Q: What does LAK on r²SCAN geometries give for an O atom (bonded to 2 In, 1 Ga and 1 Zn; 2.54 Å from the defect) at interstitial H (charge +1; as a hydroxyl; nearest metals Zn at 2.4 Å, Ga at 2.5 Å, In at 2.7 Å, Zn at 2.8 Å and Zn at 2.9 Å) in amorphous indium gallium zinc oxide with an atomic ratio of In:Ga:Zn = 1:2:1 (remark: such values missed their lab check; a learned potential made the glass)?
A: The quadrupole coupling C_Q of ¹⁷O is 3.84 MHz.

Task: estimate the transition-state theory on HSE06-D3(BJ)//r²SCAN+rVV10 result for the reaction O-AlEt2* + H2O2 → O-AlEt(OOH)* + C2H6 (co-reactant's ligand exchange; following O-H* + AlEt3 → O-AlEt2* + C2H6; the grafted Al is bonded to one O and one OH of the surface) on α-cristobalite SiO2(101) with 4.9 single silanols per nm² (1.63 nm² cell) (remark: r2SCAN+rVV10 missed its lab check on barriers).
Answer: log10 of the rate of crossing the barrier in s⁻¹ (from the gas at 1 Torr, per free site, 100 °C) 2.2, log10 of the rate of crossing the barrier in s⁻¹ (from the gas at 1 Torr, per free site, 200 °C) 1.8, log10 of the rate of crossing the barrier in s⁻¹ (from the gas at 1 Torr, per free site, 300 °C) 1.5, log10 of the rate of crossing the barrier in s⁻¹ (from the gas at 1 Torr, per free site, 400 °C) 1.4, log10 of the rate constant of crossing the barrier in s⁻¹ (from the adsorbed state, 100 °C) 3.2 and log10 of the rate constant of crossing the barrier in s⁻¹ (from the adsorbed state, 200 °C) 5.2

Task: estimate the ωB97M-V/C-PCM//B3LYP-D4 result for the aqueous cleavage of the Si-P bond of SiF3-PH2 (a cluster model of phosphorus-doped silicon) by F⁻ (extra explicit waters: 3, etchant: 1 M, mechanism: associative) (remark: this method missed its lab check).
Answer: Gibbs energy barrier at 25 °C (largest rise from the reactants or any minimum reached first) 60.0 kJ/mol and log10 of the Eyring rate per bond in s⁻¹ (25 °C, 1 mol/L of etchant) 2.3

Q: What does r²SCAN give for the (Si_{Hf}–La_{Hf}) defect complex in monoclinic hafnia [P21/c] (q = -1)?
A: The Bader charge of O (mean over 2 atoms 3.6 Å from the defect's centre) is -1.33 e, the Bader charge of O (one atom 3.7 Å from the defect's centre) is -1.29 e, the Bader charge of Hf (one atom 3.8 Å from the defect's centre) is 2.62 e, the Bader charge of O (one atom 3.9 Å from the defect's centre) is -1.35 e, the Bader charge of O (one atom 4.1 Å from the defect's centre) is -1.32 e and the Bader charge of Hf (one atom 4.5 Å from the defect's centre) is 2.64 e.